Calculated properties

Q: What does DFT (r2SCAN) give for an O atom (bonded to 3 Ga; 3.02 Å from the defect) at an O vacancy (charge 0; the missing O was bonded to 3 Ga; nearest metals Ga at 1.4 Å, Ga at 1.6 Å, Ga at 2.8 Å, Ga at 3.2 Å and Ga at 3.4 Å) in amorphous indium gallium oxide with an atomic In:Ga ratio of 1:5 (remark: such values missed their lab check; a learned potential made the glass)?
A: The quadrupole coupling C_Q of ¹⁷O is 4.88 MHz and the field-gradient asymmetry η is 0.18.

Q: What does HSE06 on r2SCAN geometries give for an O atom (bonded to 2 Ga and 1 Zn; 3.08 Å from the defect) at an O vacancy with one H 2.1 Å away (charge -1; as H on metal; the missing O was bonded to 3 Ga; the metals nearest to the vacant site are Ga at 1.5 Å, Ga at 1.7 Å, Ga at 2.5 Å, Ga at 3.5 Å and Zn at 3.5 Å) in amorphous gallium zinc oxide with an atomic Ga:Zn ratio of 5:1 (remark: such values missed their lab check; a learned potential made the glass; metals trap two of the electrons)?
A: The quadrupole coupling C_Q of ¹⁷O is 5.20 MHz.

Q: What does HSE06 on r2SCAN geometries give for an O atom (bonded to 2 Ga and 1 Zn; 3.24 Å from the defect) at an O vacancy (charge 0; the missing O was bonded to 2 Ga and 2 Zn; nearest metals Zn at 1.6 Å, Zn at 1.6 Å, Ga at 1.9 Å, Ga at 2.5 Å and Ga at 3.5 Å) in amorphous gallium zinc oxide with an atomic Ga:Zn ratio of 2:1 (remark: such values missed their lab check; a learned potential made the glass)?
A: The quadrupole coupling C_Q of ¹⁷O is 5.42 MHz.